Calculated properties

FeRh2Se4 in P-1, Cu_Fe defect, 1-in-4 replacement | MS-PBEl | density of states within about 0.4 eV of the Fermi level: 0.353 states/eV per atom | spin polarisation near the Fermi level: 6.73 % | net spin moment of the cell: 1.352 μB | largest spin moment on one atom: 1.577 μB
Cd6SSe5 in Cmmm, neutral V_Cd defect (site 4 of 4), supercell size: 24 atoms | MGGAC | density of states within about 0.4 eV of the Fermi level: 0.519 states/eV per atom